First-principles data

Formula, Symmetry, System, Functional, Remark, Result
SiO₂/Si(110), -, O atom (bonded to 2 Si at 1.56 to 1.83 Å with an angle of 173°; 3.6 Å from the defect's centre; 3.5 Å into the amorphous SiO2 from the interface) at an O dangling bond (backed by one Si) (charge -1; 5.8 Å into the amorphous SiO2 from the interface) in a stack, HSE06 ΔSCF, atoms' shifts narrowly missed their lab check; one small model of the interface; atoms move off their sites, O 1s binding energy shift relative to the average inside the defect-free amorphous SiO₂ -2.60 eV
low-cristobalite SiO₂(101) (single-silanol coverage: 4.9 nm⁻²), -, "band of the bend of OH bonded to Si (mixed with the rock of CH3 bonded to C; the highest in wavenumber of 3 such; one mode per cell) at the reacting site after the step O-H* + Mo(NtBu)2(NMe2)2 → O-Mo(NtBu)2(NMe2)* + HNMe2, 1.6 nm² supercell", r²SCAN+rVV10, not checked against measurements; the product may have lower forms, absolute IR intensity A per cell (E-field perpendicular to the surface) 28 km/mol
uncovered (110) face of tungsten, -, "C atom (bonded to H and 2 C, and to W of the surface; C-C 1.44 to 1.46 Å, C-surface W 2.51 Å) of intact adsorbed pyridine, areal coverage of 0.88 per square nanometer", PBEsol ΔSCF on r²SCAN+rVV10 geometries, "its lab check passed, but had no case like this", BE(C 1s) relative to the Fermi edge with single-line experimental calibration 284.66 eV
gaseous Mo(C4H6)(CO)3⁺, -, "doublet, cation of: (butadiene)tricarbonylmolybdenum", ωB97X-D3(BJ), -, shortest centre–ligand Mo–C bond distance 2.007 Å; max. central atom-ligand distance d(Mo-C) 2.310 Å; smallest C–Mo–C bond angle 83 deg; θ_max(C–Mo–C) 90 deg; smallest C-Mo-C4H6 angle 112 degrees; largest C-Mo-C4H6 angle 134 degrees
PhNH2 on bare Ti(0001), -, associative (non-dissociative) adsorption at 0.84 nm⁻², rev-vdW-DF2, the same calculation in r2SCAN+rVV10 missed its lab check; the program warned about an electronic state, "adsorption energy, negative when adsorption is favourable -4.15 eV"
amorphous InGaZnO4 of low density (5.53 g/cm³), -, "O atom (bonded to 1 In, 1 Ga and 1 Zn; 2.95 Å from the defect) at interstitial H (charge -1; as H on metal; nearest metals Ga at 1.6 Å, In at 2.5 Å, In at 2.5 Å, Zn at 2.6 Å and Ga at 2.6 Å)", HSE06 on r²SCAN geometries, such values missed their lab check; a learned potential made the glass; usually not the lowest form at this charge, ¹⁷O C_Q 6.13 MHz
"bare tetragonal SrTiO3(001), TiO2-ended", -, "etch step *TiF2 + HF(g) → *TiF2-F + H (on 1 O) (HF splitting its H-F bond; once the site has reacted with 2 HF), 1.21 nm² cell", r²SCAN+rVV10, the reference surface relaxed to a lower form, zero-point correction to the activation barrier (from an intermediate) -0.02 eV; ZPE(TS) − ZPE(separated reactants) 0.05 eV; zero-point energy correction to the pre-reaction adsorption energy 0.08 eV
ferroelectric lithium niobate, -, "Sb substituting for Nb, chemical potentials referenced to the elemental phases", rev-vdW-DF2 with HSE06 band edges, not checked against measurements, formation energy (EF = Eg/2) 5.00 eV; favored charge state for the Fermi level at the gap center 0.00 e
Ru(cod) adsorbed on Ru(0001), -, "cod: 1,5-cyclooctadiene", optB88-vdW//rev-vdW-DF2, the same calculation in rev-vdW-DF2 missed its lab check, "E_form (ref. Ru(s), CH₄(g), H₂(g)) 7.24 eV"
Zr(NMe2)4 adsorbed on bare Cu(111), -, associative (non-dissociative) adsorption at 0.67 nm⁻², rev-vdW-DF2, the same calculation in r2SCAN+rVV10 missed its lab check, "adsorption energy, negative when adsorption is favourable -1.58 eV"
monoclinic (P21/c) HfO2 with La on 6.25% of the cation sites and Ta on 6.25% of the cation sites, -, "stress-free, one quasi-random Hf28La2Ta2O64 cell", r²SCAN+rVV10, -, mean qB(La) 2.14 e; mean qB(Hf) 2.72 e; mean qB(Ta) 3.03 e; mean qB(O) -1.35 e
polar orthorhombic (Pca21) Hf₀.₅Zr₀.₅O₂ with Er on 6.25% of the cation sites and compensating vacancies on 1.56% of the O sites, -, "coherently strained (111) film, +2% biaxial, disorder represented by one Hf₁₅Zr₁₅Er₂O₆₃ quasirandom cell, single ferroelectric domain, 1-axis long, 3-axis parallel to the fluorite-referenced polarization", DFT-LDA, not checked against measurements, piezoelectric constant e33 -1.22 C m⁻²; piezoelectric constant e31 -1.29 C m⁻²; piezoelectric constant e32 -1.55 C m⁻²; piezoelectric constant e15 -0.14 C m⁻²; piezoelectric constant e24 0.81 C m⁻²
beta-silicon nitride, -, "O interstitial next to the O interstitial, charge -1, spin 1/2, about C1 symmetry, nucleus: Si with 4 N at 1.72 to 1.75 Å, 2.65 Å from the atom with the most spin", DD-PBE0 on HSE06 geometries, the isotropic part lacks core polarization, ²⁹Si Fermi contact term -54.7 MHz; ²⁹Si dipolar hyperfine coupling T (A∥ = a_iso + 2T) -4.81 MHz
Ru(CO)₄ on Al-terminated RuAl(100), -, -, rev-vdW-DF2, this method missed its lab check on binding energies, Gibbs free energy change on adsorption (harmonic) at 200 °C and 10 Pa -1.72 eV; Gibbs free energy change on adsorption (harmonic) at 300 °C and 10 Pa -1.45 eV; Gibbs free energy change on adsorption (harmonic) at 400 °C and 10 Pa -1.17 eV
"otherwise clean GaN(10-10), strained by −3.0% in its plane", -, "reaction NH3(g) + CH3* → NH2* + CH4(g) (exchange with a surface group; the molecule's H atom bonds to the surface group's C atom, and the rest of the molecule stays on the surface) at a surface Ga atom, a neighbouring N bears H, 1.24 nm² cell", RPBE//r²SCAN+rVV10, not checked against measurements, "adsorption energy prior to reaction, negative for binding -1.05 eV; reaction energy ΔE, separated reactants → separated products -0.69 eV; energy of reaction from isolated reactants to adsorbed products, before any product desorbs -0.55 eV; desorption energy of the gaseous product -0.14 eV"
an N vacancy near the interface of Si3N4 on the polar faces of GaN, -, "3.9 Å into the GaN from interface 1, the Ga face, (0001), of GaN against Si3N4, at a site bonded to 4 Ga", HSE06 hybrid DFT, one site in one model; this method missed its lab check, "ET,vert(+1→0) − EV(GaN) 3.44 eV; reorganization energy in the final charge state, q = +1 → 0 0.62 eV; ET,vert(0→+1) − EV(GaN) 2.17 eV; reorganization energy in the final charge state, q = 0 → +1 0.65 eV; configuration coordinate displacement ΔQ for the +1/0 transition 2.4 amu^½ Å"
the gas-phase dissociation CrO2(OH) → CrO(OH) + O, -, -, PBE0-D3(BJ)//ωB97X-D3(BJ), not checked against measurements; the double hybrid and the other functionals disagree, dissociation energy at 0 K 4.38 eV
"p(2×2)-O/Ir(111) (0.25 ML, fcc hollow)", -, "surface Ir atom (bonded to 9 Ir, and to F of the adsorbate; 1.2 Å below the adsorbate-free surface's top heavy atom) beside reacted hexafluorobutadiene (split into F (on Ir) and C4F5 (on Ir and O)), areal coverage of 0.98 per square nanometer", PBEsol ΔSCF on r²SCAN+rVV10 geometries, "its lab check passed, but had no case like this; other products may be lower", BE(Ir 4f7/2) relative to the Fermi edge with single-line experimental calibration 60.80 eV; iridium 4f7/2 core-electron binding energy shift (ΔCEBE) from the same level in the substrate -0.01 eV
(100) 180° domain wall in orthorhombic Pca21 HfO₂, -, with the tetragonal pattern reversed and the polar layers in register, r²SCAN+rVV10, not checked against measurements, "computed Eg (of a single domain, on the supercell's k-mesh) 4.98 eV; computed Eg (with the walls, on the supercell's k-mesh) 4.99 eV; VBM position relative to the single-domain VBM -0.03 eV; CBM relative to the single-domain CBM -0.02 eV"
lone zirconium adatom on monolayer MoS₂, -, -, r²SCAN+rVV10, "this method missed its lab check on metal adatoms; the adatom is metastable, as it's lower once it enters or rearranges the surface", adatom binding energy relative to the free atom (negative = bound) -2.912 eV
"amorphous mixed oxide of indium, gallium and zinc in the atomic proportions 3:1:1", -, "O atom (bonded to 2 In, 1 Ga and 1 Zn; 3.21 Å from the defect) at an O vacancy holding one H (charge +1; as H on metal; the missing O was bonded to 2 In and 2 Zn; nearest metals Zn at 1.8 Å, In at 2.2 Å, Zn at 2.6 Å, In at 3.1 Å and Ga at 3.1 Å)", r2SCAN meta-GGA, "not checked against measurements; a learned potential made the glass; without the cell's charged background, about 0.2 eV higher per unit of positive charge; with the core hole its sign may differ", initial-state O 1s core-level binding energy shift relative to the O average in the defect-free film 0.44 eV; change in the atom's initial-state O 1s binding energy on introducing the defect 0.22 eV
"TiO₂ (anatase, 8 f.u. cell, 1 Zr in place of Ti)", -, "(001) film at +2% biaxial strain, space group P2, the ideal anatase cell's axes a ≤ b, single domain at 0 K and fixed strain", r²SCAN+rVV10 with PBEsol's Born charges and ε∞, "this method missed its lab check; the cell is polar, so this may be a frozen ferroelectric's response", ΔD/(ε0 ΔE) normal to the film between E = ±1 MV/cm 32.5; electric-field-induced polarisation normal to the film plane at 1 MV/cm 2.79 μC cm⁻²; energy density ∫E dP on charging to 1 MV/cm along the surface normal 1.39 J/cm³
Br_Si defect 0.4 Å beneath the Sc-terminated (010) surface of ScSi, -, "axes c < a < b, Br relaxes off the site", rev-vdW-DF2, -, height of Br relative to the top atomic plane of the clean surface 1.45 Å; Δr(Br) relative to the lattice site 1.85 Å; Br–Sc nearest-neighbour distance 2.99 Å; q_Bader(Br) -0.83 e; greatest distance moved by a host atom 0.09 Å
"one Cu atom on free-standing monolayer 1H-MoTe2 with two Te vacancies, one in each face and as close as they can be", -, at the transition state for passing through, r²SCAN+rVV10, -, distance from the sheet's mid-plane 0.00 Å; q_Bader(Cu) -0.16 e; local magnetic moment on the Cu atom from Hirshfeld partitioning 0.06 μ_B; total spin moment M_tot 1 μ_B; d_min(Cu–Mo) 2.40 Å; d_min(Cu–Te) 2.69 Å
isolated Pt atom on a suspended pristine 1T-TiS₂ monolayer, -, -, rev-vdW-DF2 on r²SCAN+rVV10 geometries, the same calculation in r2SCAN+rVV10 missed its lab check, "binding strength at the deepest site, measured from the isolated atom (positive if bound) 4.66 eV; penetration transition-state energy vs. free atom -2.84 eV"
YAl3N4, Cm, "As on Al's site, an ordered alloy, on the 2a site with 4 N neighbours at a mean 1.96 Å", r2SCAN meta-GGA, -, "shortest As–N bond length, q = -3 2.01 Å; off-center displacement of As (charge state -3) 0.74 Å"
oxygen vacancy near the a-HfO₂/a-InGaZnO₄ interface, -, "d = 5.2 Å from interface 2 into a-InGaZnO₄, first shell 1 Ga / 2 In", HISS, one site in one model; the glass itself may hold the carrier; includes a wider rearrangement of the stack; not converged with the cell's size; a lower structure may be missing; the same calculation in HSE06 missed its lab check, (+2/0) charge transition level above the VBM of amorphous InGaZnO₄ 3.34 eV
one Cs atom on free-standing monolayer 1H-WSe2 with one Se vacancy in the upper face, -, -, RPBE on r²SCAN+rVV10 geometries, the same calculation in r2SCAN+rVV10 missed its lab check, "binding strength at the deepest site, measured from the isolated atom (positive if bound) 1.73 eV; penetration transition-state energy vs. free atom 8.93 eV; energy of the lowest-energy site referenced to the adatom on the pristine sheet -1.11 eV; energy difference between the penetration transition state and an adatom on the pristine sheet, positive if the transition state is higher 9.56 eV"
solution-phase equilibrium C₃H₂O₄²⁻ + [Ba(H₂O)₉]²⁺ ⇌ [Ba(C₃H₂O₄)(H₂O)₆]⁰ + 3 H₂O (solvent: water), -, "ligand, in any protonation state: malonate", ωB97M-V/C-PCM//B3LYP-D4 with no outer waters, the same calculation in ωB97M-V/SMD missed its lab check, log stability constant (log₁₀ K) at 25 °C 11.0
bare NiAl(110), -, "O atom (bonded to N, and to Al of the surface) of intact adsorbed Co(CO)3(NO), coverage 1.08 per nm²", r²SCAN+rVV10, -, bond distance R(O–N) 1.41 Å; adsorbate–substrate bond distance d(O–Al) 1.81 Å; height above the topmost non-hydrogen atom of the adsorbate-free surface 1.7 Å
Rb + Tc system (two neutral atoms in free space), -, lowest-lying electronic state obtained, scalar-relativistic r²SCAN, -, ΔE from the lowest to the next-lowest electronic configuration found at R = 1.5 Å 0.03 eV; ΔE from the lowest to the next-lowest electronic configuration found at R = 1.6 Å 0.04 eV; ΔE from the lowest to the next-lowest electronic configuration found at R = 1.8 Å 0.36 eV; ΔE from the lowest to the next-lowest electronic configuration found at R = 2 Å 0.27 eV; ΔE from the lowest to the next-lowest electronic configuration found at R = 2.2 Å 0.03 eV; ΔE from the lowest to the next-lowest electronic configuration found at R = 2.4 Å 0.15 eV
"amorphous mixed oxide of indium, gallium and zinc in the atomic proportions 2:3:1", -, "O vacancy (charge +1; the missing O was bonded to 1 In and 2 Ga; nearest metals Ga at 1.7 Å, In at 2.1 Å, Ga at 2.3 Å, Ga at 3.2 Å and Ga at 3.7 Å)", r2SCAN meta-GGA, not checked against measurements; a learned potential made the glass; this form is never the stable one in HSE06, "overall ESR hyperfine broadening from In, Ga and H nuclei (standard deviation σ) 109.5 mT; rms EPR linewidth ΔB_rms (whole pattern, In, Ga and H hyperfine structure, top-contributing nucleus left out) 39.0 mT; spin participation ratio (as a fraction of a cell of about 170 atoms) 0.034"